Computed values

With r²SCAN+rVV10, we obtain for Ta(NtBu)(NEt2)3 adsorbed on bare TiN(100) (adsorbed as the whole molecule, 0.56 per square nanometre) a total Bader charge summed over the adsorbate atoms, net of nuclear charge of -0.32 e and a Φ(with adsorbate) − Φ(without adsorbate) of -0.47 eV.
With CCSD(T)//ωB97X-D3(BJ), we obtain for the gas-phase dissociative electron attachment e⁻ + InCpMe → InCp + CH3⁻ (remark: not checked against measurements) a thermodynamic energy threshold E_thr at 0 K of 0.09 eV.
Calculations on a rearranged model of free-OH-bearing amorphous SiO2 with HF adsorbed at an areal density of 5.5 nm⁻² (A = 1.45 nm² per surface cell) with HSE06//r²SCAN+rVV10 (remark: a rebuilt layer, which a real surface needn't reach; one patch of a glass that a learned potential made) yield an E_VBM − E_vac for the upper half of the slab of -9.46 eV and a conduction band minimum of the slab's upper half relative to vacuum of -1.87 eV.
Calculations on the etch step (*Si)2(*SiH)CF + HF(g) → (*Si)(*SiH)CHF + *SiF (HF breaking the C-Si back bond; C in place of the reacting Si atom) on H-Si(100) surface (2×1, 1 H on each dimer atom) (1.18 nm² slab model) with rev-vdW-DF2//r²SCAN+rVV10 (remark: r2SCAN+rVV10 missed its lab check on barriers) yield an energy barrier from the adsorbed reactants to the transition state of 1.64 eV, a transition-state energy relative to the separated reactants of 1.27 eV and a reverse barrier height of 2.05 eV.
With DFT-HSE06, we obtain for wurtzite AlN with 4.17% Gd on the cation sublattice (cell and ions relaxed to zero stress, single Al46Gd2N48 SQS cell) (remark: the same calculation in r2SCAN+rVV10 missed its lab check) an εxx^∞ (x ⊥ c) of 4.28 and a high-frequency dielectric constant parallel to the c axis of 4.44.
With DFT-HSE06, we obtain for F occupying the oxygen site in a-InGaZnO4 (O site, d(Ga–O) = 1.85, 1.86 Å and d(Zn–O) = 2.11 Å in the defect-free cell) (remark: a learned potential made the glass; not checked against measurements; one site in one model; includes a lasting rearrangement of the glass) a (+/−) level's depth below the conduction band minimum of -0.01 eV.
With PBEsol on HSE06 geometries, we obtain for an O vacancy (charge +2; 1.1 Å into the amorphous Al2O3 from the interface at the N face (000-1) of Al0.25Ga0.75N; nearest its centre are Al at 2.1 Å, Al at 2.5 Å and O at 2.5 Å) in a stack of Al2O3 layer on the (0001) surface of Al0.25Ga0.75N (remark: atoms' shifts narrowly missed their lab check; one small model of the interface; the glass has partly ordered; includes a wider rearrangement of the stack) a defect-induced Al 2p core-level binding-energy shift without final-state effects, for an individual atom 2.1 Å from the defect centre of 0.96 eV, a defect-induced Al 2p BE shift without final-state effects (one atom 2.5 Å from the defect center, lower signed value of the 2 site types there) of 0.28 eV, an initial-state contribution to the defect-induced Al 2p binding-energy shift ΔEB of an individual atom 2.5 Å from the defect center (algebraically higher of 2 distinct shifts at that distance) of 1.59 eV, a defect-induced O 1s core-level binding-energy shift without final-state effects, for an individual atom 2.5 Å from the defect centre of 1.02 eV, a defect-induced N 1s core-level binding-energy shift without final-state effects, for an individual atom 2.6 Å from the defect centre of 0.89 eV and a defect-induced O 1s core-level binding-energy shift without final-state effects, for an individual atom 2.6 Å from the defect centre of 0.05 eV.
Calculations on interstitial P in 3C-SiC in F-43m (charge +5, no free-carrier scattering) with PBEsol (partly with r²SCAN force constants) + T-matrix and Boltzmann transport (remark: the same calculation in r2SCAN missed its lab check on dopants that give free carriers; the defect's scattering is probably a little low; may not be converged in the phonon mesh) yield a n_defect for a 10% reduction in κL at 300 K of 1.7e+18 cm^-3 and a n_defect for a 50% reduction in κL at 300 K of 3.2e+19 cm^-3.